Computed values

Compound, Space group, System, Functional, Remark, Result
yttrium aluminum silicide Y2Al3Si2, "C2/m, no. 12", "r2SCAN-relaxed structure, b < c < a", HSE06 + Boltzmann transport with a constant mean free path, not checked against measurements, "transverse orbital magnetoresistance Δρ/ρ at Bλ = 100 T nm (averaged over three axes) 1.3 %; transverse orbital magnetoresistance Δρ/ρ at Bλ = 1000 T nm (averaged over three axes) 44 %; longitudinal orbital magnetoresistance Δρ/ρ at Bℓ = 100 T nm, averaged over three axes 0.96 %; longitudinal orbital magnetoresistance Δρ/ρ at Bℓ = 1000 T nm, averaged over three axes 32 %"
polar Pca2₁ phase of ZrO2 with 6.25 cat.% Er and compensating vacancies on 1.56% of O sites, -, "unstressed, one Zr30Er2O63 SQS, +P to −P along the lowest unconstrained path located, 32 f.u. switched", HSE06 on r2SCAN+rVV10 geometries, 4f levels left out, calculated band gap (at the transition state) 5.25 eV
gas-phase reaction SiH3(NsBu2) + NH3 → SiH2(NH2)(NsBu2) + H2, -, -, CCSD(T)//PBE0-D3(BJ), -, 298 K reaction enthalpy -54.4 kJ mol⁻¹
the aqueous cleavage of the Si-N bond of Si(OSiH3)(NH2)2-NHSiH3 (a cluster model of silicon oxynitride) by water (helped by H3PO4), -, "3 further explicit waters, etchant at 1 mol/L, associative path", ωB97M-V/C-PCM//B3LYP-D4, this method missed its lab check, "ΔG(INT7) vs. separated reactants (adduct, 25 °C) 13.1 kJ mol⁻¹; Gibbs energy of the eighth transition state relative to the separated reactants (Si-N breaks, 25 °C) 29.2 kJ/mol; relative free energy of the product complex (PC) at 25 °C, with the sum of the isolated reactants set to zero -46.0 kJ mol⁻¹"
"H-transfer step from adsorbed CH3C(C)C(C)CH to the Ru(10-11) surface, CH3C(C)C(C)CH* → CH2C(C)C(C)CH* + H*", -, -, harmonic transition-state theory on rev-vdW-DF2, this method missed its lab check on barriers, "log10(k_f/s⁻¹) at 200 °C 8.2; log10(k_f/s⁻¹) at 300 °C 8.9; log10(k_f/s⁻¹) at 400 °C 9.4; 300 °C reverse rate constant per site at unit coverages, log10(k/s⁻¹) 6.2"
polar Pca2₁ phase of HfO2 with 3.12 cat.% Sr and compensating vacancies on 1.56% of O sites, -, "biaxially strained (-3%) (111) film, one Hf31SrO63 special quasi-random supercell, monodomain state, direction 1 the long axis and direction 3 the polar axis, with P measured from fluorite", PBEsol, not checked against measurements, elastic stiffness coefficient c44 (Voigt notation) 90 GPa; elastic stiffness coefficient c55 (Voigt notation) 93 GPa; elastic stiffness coefficient c66 (Voigt notation) 128 GPa
polar orthorhombic (Pca21) HfO2, -, "(111)-oriented film at -3% biaxial strain, lowest unconstrained polarization-switching path found for 32 formula units", r2SCAN+rVV10, not checked against measurements; the path passes a structure below both polar states, ferroelectric switching energy barrier 20.8 meV per formula unit
V2AlC MAX phase, -, -, HSE06, "not checked against measurements; this method has a lower state, which isn't used", "S_F, summed over both spins 26.6 Å⁻²; average carrier speed at the Fermi level 4.87 ×10⁵ m/s; g(E_F), electronic density of states per atom at the Fermi level 0.489 states/(eV atom)"
cobalt silicide CoSi2, "Fm-3m, no. 225", "Ni diffusion via vacancies, occupying the Co lattice site, associated with a missing Co atom", RPBE on r2SCAN geometries, not checked against measurements, "vacancy–solute binding energy, positive for attraction -0.01 eV"
"Ge(OH)3-NH2 + H2O2 reaction (aq, Ge–N cleavage, O–O retained, cluster model of oxidized Ge nitride surface)", -, "explicit solvation by 3 further H2O, 1 mol dm⁻³ etchant, associative mechanism as an alternative to the lowest route found", ωB97M-V/C-PCM//B3LYP-D4, this method missed its lab check, "overall free-energy barrier ΔG‡ (25 °C, largest climb from the reactants or any earlier minimum) 52.3 kJ mol⁻¹"
fluorine-passivated α-Al2O3(0001) with 15.3 fluorine atoms per nm², -, "ligand transfer F* + Si(CH3)4 → CH3* + SiF(CH3)3, which hands CH3 to a top Al atom (originally bonded to 3 O and 3 F), A = 1.37 nm² per surface cell", HSE06-D3(BJ)//r2SCAN+rVV10, not checked against measurements; a surface atom is also pulled from its site, energy of the adsorbed product state with respect to the separated reactants 1.72 eV
a-InGaZnO (In:Ga:Zn = 5:1:6), -, "In atom (with a share of the trapped electrons; neighbours O at 2.08, 2.16, 2.27 and 2.30 Å; nearest metal Ga at 2.85 Å; 1.77 Å from the defect) at an O vacancy (charge 0; the missing O was bonded to 1 In, 1 Ga and 2 Zn; nearest metals Ga at 1.7 Å, In at 1.8 Å, Zn at 1.9 Å, Zn at 2.8 Å and Zn at 2.9 Å)", LAK ΔSCF on r2SCAN geometries, not checked against measurements; a learned potential made the glass, In 3d core-level binding energy shift relative to the In average in the defect-free film -0.78 eV
amorphous-phase InGaZnO4, -, "O atom (bonded to 1 In, 1 Ga and 1 Zn; 3.39 Å from the defect) at interstitial H (charge -1; as H on metal; nearest metals Ga at 1.6 Å, Zn at 1.8 Å, Zn at 2.9 Å, Ga at 3.1 Å and Zn at 3.5 Å)", LAK on r2SCAN geometries, such values missed their lab check; a learned potential made the glass; usually not the lowest form at this charge; includes a lasting rearrangement of the glass, ¹⁷O quadrupole coupling C_Q (eQV_zz/h) 5.47 MHz
amorphous form of AlOF, -, "reaction Al(NMe2)2* + F* + HNMe2(g) → Al(NMe2)3* + HF(g) at a top Al atom (originally bonded to 4 F and 2 O), 1.39 nm² supercell with the surface rebuilt", rev-vdW-DF2//r2SCAN+rVV10, not checked against measurements; a state may be metastable; one site of one small amorphous model, reaction energy for uptake of the ligand 3.08 eV
gaseous Co(allyl)(CO)3, -, name: (allyl)tricarbonylcobalt, PBE0-D3(BJ)//ωB97X-D3(BJ), not checked against measurements, vertical detachment energy of the rearranged anion 2.08 eV
wurtzite Ga0.75Sc0.25N with In on 12.5% of the cation sites, -, "stress-free, one quasi-random Ga30Sc12In6N48 cell, uniform polarization reversal through the layered hexagonal structure", r2SCAN+rVV10, -, transition-state volume per cation 24.02 Å³; c/a ratio in the transition-state geometry 1.336; calculated band gap (at the transition state) 1.76 eV
reaction Ti(N(CH3)2)2Cl* + AlH3Cl* → TiH(N(CH3)2)2Cl* + AlH2Cl* on Al-terminated Al3Ti(110), -, -, harmonic transition-state theory on r2SCAN+rVV10//rev-vdW-DF2, the same calculation in rev-vdW-DF2 missed its lab check on barriers, "log₁₀(k_1/s⁻¹), forward step, per site with θ = 1 for each adsorbed reactant, T = 200 °C 7.7; log₁₀(k_1/s⁻¹), forward step, per site with θ = 1 for each adsorbed reactant, T = 300 °C 8.6; log₁₀(k_1/s⁻¹), forward step, per site with θ = 1 for each adsorbed reactant, T = 400 °C 9.2; 300 °C reverse rate constant per site at unit coverages, log10(k/s⁻¹) 6.7"
Si(NMe2)4 adsorbed on α-cristobalite SiO2(101) with 4.9 single silanols per nm², -, "molecular adsorption, coverage 0.61 nm⁻²", rev-vdW-DF2//r2SCAN+rVV10, the same calculation in r2SCAN+rVV10 missed its lab check, adsorption energy (negative if bound) -0.87 eV
the reaction BN* → B* + N* on Al-terminated γ-TiAl(110), -, -, harmonic transition-state theory on RPBE//rev-vdW-DF2, -, "log10(k_f/s⁻¹) at 200 °C 4.0; log10(k_f/s⁻¹) at 300 °C 5.6; log10(k_f/s⁻¹) at 400 °C 6.8; 300 °C reverse rate constant per site at unit coverages, log10(k/s⁻¹) 5.3"
AlH2(CH2CHCH2)* → AlH(CH2CHCH2)* + H* on Al/Ni-terminated NiAl(110), -, -, optB88-vdW//rev-vdW-DF2, the same calculation in rev-vdW-DF2 missed its lab check, "E_TS − E_IS, with the adsorbed reactant as initial state 0.15 eV; apparent activation barrier, referenced to the gas-phase reactant -1.92 eV"
aqueous [TeCl6]²⁻, -, "octahedral, singlet", B3LYP-D4/C-PCM with 12 explicit outer waters, -, d_avg(Te–Cl) 2.603 Å; number of solute–outer water hydrogen bonds with the solute as donor 0.00; no. of H-bonds accepted from outer H₂O 7
SiH4(a) → SiH3(a) + H(a) on Si-terminated t-MoSi2(112) predosed to a coverage of 14.5 F atoms/nm², -, lateral cell area: 1.24 nm², harmonic transition-state theory on RPBE//rev-vdW-DF2, "the surface itself rearranges; the layer rearranges into a higher form than its reference, and a lower one may exist; an adsorbed state may be short-lived; the layer has a lower arrangement that the search missed; the barrier may be too high, as the path starts above the reactants' lowest state; the saddle has no imaginary mode on a rigid slab; may include a further rebuilding of the surface", "300 °C reverse rate constant per site at unit coverages, log10(k/s⁻¹) 1.4"
Cu2O(100) with 5.6 bridging OH/nm² (model of native copper oxide), -, "reaction [C2H3O2]* + Hf(NMe2)4 → NMe2* + [C2H3O2]Hf(NMe2)3* (Hf(NMe2)4 = tetrakis(dimethylamido)hafnium) at a full inhibitor layer of acetic acid (bound by AcOH + OH* → C2H3O2* + H2O; 5.6 per nm²), slab cell with a surface area of 1.43 nm²", rev-vdW-DF2//r2SCAN+rVV10, not checked against measurements; an unconfirmed saddle, "transition-state level, with the zero of energy at the separated reactants 1.30 eV; E_TS − E_IS, with the adsorbed state as initial state (IS) 1.53 eV"
amorphous-phase Ga2O3, -, "Ga atom (bonded to 4 O; 3.07 Å from the defect) at interstitial H (charge -1; as H on metal; nearest metals Ga at 1.5 Å, Ga at 3.0 Å, Ga at 3.1 Å, Ga at 3.1 Å and Ga at 3.2 Å)", r2SCAN, "not checked against measurements; a learned potential made the glass; usually not the lowest form at this charge; without the cell's charged background, about 0.2 eV higher per unit of positive charge; with the core hole its sign may differ", "initial-state Ga 1s core-level binding energy shift relative to the Ga average in the defect-free film 0.29 eV; Ga 1s BE shift (initial state only, same atom, defective minus pristine) 0.08 eV"
the aqueous equilibrium [Al(C2O4)(H2O)4]⁺ + C2O4²⁻ ⇌ [Al(C2O4)2(H2O)2]⁻ + 2 H2O, -, "ligand, in any protonation state: oxalate", PBE0-D3(BJ)/SMD//B3LYP-D4 with no outer waters, the same calculation in ωB97M-V/SMD missed its lab check; the method's mean absolute error on like measurements is 8.8 log units, log K for binding at 25 °C 20.1
the gas-phase dissociation CF3COF⁻ → CF2CFO + F⁻, -, parent molecule: trifluoroacetyl fluoride, ωB97M-V//ωB97X-D3(BJ), not checked against measurements, dissociation energy at 0 K 2.10 eV
gas-phase dissociative ionization e⁻ + Zr(OiPr)2 → Zr(OiPr) + OiPr⁺ (rearranged) + 2 e⁻, -, -, r2SCAN-D4//ωB97X-D3(BJ), not checked against measurements; a ground state's spin is unsure, thermochemical threshold E_th(0 K) 10.64 eV
gas-phase ion-pair formation e⁻ + MgH(OiPr) → MgH⁻ + OiPr⁺ (rearranged) + e⁻, -, -, ωB97M-V//ωB97X-D3(BJ), not checked against measurements, thermochemical threshold E_th(0 K) 8.96 eV
the aqueous cleavage of the Ge-Ge bond of GeH3-GeH3 (a cluster model of germanium) by water, -, "3 further explicit waters, in pure water, direct path with no adduct", ωB97M-V/C-PCM//B3LYP-D4, "this method missed its lab check; no saddle was found, so a constrained structure stands in for it", "free energy of TS1 (forming Ge-O, breaking Ge-Ge) relative to isolated reactants at 25 °C 184.1 kJ mol⁻¹"
"otherwise clean Si(001)-2×1, with its top layer of Ge", -, "reaction AsH* → As* + H* (decomposition of an adsorbed fragment; the group's H moves to a surface Ge atom that is two bonds from its site) bridging the two atoms of one dimer (Ge and Ge), lateral cell size 2.36 nm²", r2SCAN+rVV10, this method missed its lab check on barriers, energy barrier 1.13 eV; activation barrier for the reverse reaction 0.91 eV
C, "Fd-3m, no. 227", "W at a substitutional site (WC), lowest-energy configuration for each charge state", r2SCAN, -, "lowest eigenvalue of the elastic dipole tensor in charge state -1, with the Fermi level at the VBM (positive for lattice expansion) 41.6 eV; middle of the three eigenvalues of the elastic dipole P, charge state q = -1, Fermi level pinned at the VBM, P > 0 for expansion 41.6 eV; largest principal elastic dipole component, q = -1, Fermi level referenced to and set at the VBM (positive sign for lattice dilation) 49.5 eV"
zinc oxide ZnO, -, "Ga-Sn pair (GaZn–SnZn), in the q = +1 charge state", r2SCAN, "such values missed their lab check, which had only other elements", "initial-state Zn 2p BE shift vs. the perfect crystal (avg. of 2 atoms, 2.9 Å from defect center) 0.73 eV; Zn 2p E_B(defective) − E_B(pristine) in the initial-state picture for an atom 3.8 Å from the defect centre 0.38 eV; initial-state Zn 2p BE shift vs. the perfect crystal (avg. of 3 atoms, 4.3 Å from defect center) 0.52 eV; Zn 2p E_B(defective) − E_B(pristine) in the initial-state picture for an atom 4.4 Å from the defect centre 0.50 eV; initial-state Zn 2p BE shift vs. the perfect crystal (avg. of 2 atoms, 4.6 Å from defect center) 0.43 eV"